tetragonal ordered Ba<sub>0.5</sub>Sr<sub>0.5</sub>CuO<sub>2</sub> (#123), start: r²SCAN+U / DFT (r²SCAN+U) / band gap of the r2SCAN+U starting point for G0W0 1.08 eV
orthorhombic MnNiLiO<sub>4</sub> (#74), start: r²SCAN+U / DFT (r²SCAN+U) / band gap of the r2SCAN+U starting point for G0W0 0.52 eV